1. strontium magnesium oxide Sr3MgO4 (Pm-3m, cubic): GGA-PBE (remark: doubtful: it includes the strain energy of another functional's geometry) enthalpy of mixing ΔH_mix from the Fm-3m end members SrO and MgO 212.2 meV per atom